4H-silicon carbide in P63mc, C-site O complexed with a Si-site vacancy, 4H polytype, charge -1, spin 1/2, on the hexagonal site of C and the quasi-cubic site of Si, about C1 symmetry, nucleus: C with 3 Si at 1.83 to 1.84 Å, with the most spin by r²SCAN on HSE06 geometries (remark: in a test radical the isotropic part was over 25% off the all-electron value) => isotropic ¹³C hyperfine coupling a 160 MHz, axial ¹³C hyperfine coupling b (A∥ = a + 2b) 58.1 MHz
cubic diamond (carbon), O–vacancy pair, charge 0, spin 1, about C3v symmetry, nucleus: C with 4 C at 1.54 to 1.55 Å, 2.45 Å from the atom with the most spin, mean of 6 alike by PBEsol on HSE06 geometries => isotropic ¹³C hyperfine coupling a 13.7 MHz, axial ¹³C hyperfine coupling b (A∥ = a + 2b) 1.93 MHz, net spin on the atom (in its Voronoi cell) 0.030 electrons
wurtzite aluminum nitride, N-site C, charge +1, spin 1, about C1 symmetry, nucleus: C with 4 Al at 1.97 to 2.15 Å, part of the defect and with the most spin by DFT-HSE06 => isotropic ¹³C hyperfine coupling a 15.6 MHz, axial ¹³C hyperfine coupling b (A∥ = a + 2b) -29.3 MHz, net spin on the atom (in its Voronoi cell) 1.242 electrons, net s spin on the atom (in its PAW sphere) 0.027 electrons, net p spin on the atom (in its PAW sphere) 0.644 electrons
monoclinic hafnium oxide, interstitial C atom, charge +1, spin 1/2, about C1 symmetry, nucleus: C with 2 O at 1.41 to 1.42 Å and 2 Hf at 2.32 to 2.39 Å, part of the defect and with the most spin by PBEsol on HSE06 geometries => isotropic ¹³C hyperfine coupling a 87.3 MHz, axial ¹³C hyperfine coupling b (A∥ = a + 2b) 58.7 MHz, net spin on the atom (in its Voronoi cell) 0.543 electrons